Calculated properties

Calculations on Hf2ZrO6 (space group P-3m1, #164) (under an applied pressure of 10 GPa) with DFT-PBE yield a conduction-band effective mass of 0.97 mₑ. Calculations on Sc3InAl2N6 (space group Cm, #8) ((001) biaxial strain, ε = -0.75%) with DFT (LDA) yield a conduction-band effective mass of 0.48 mₑ.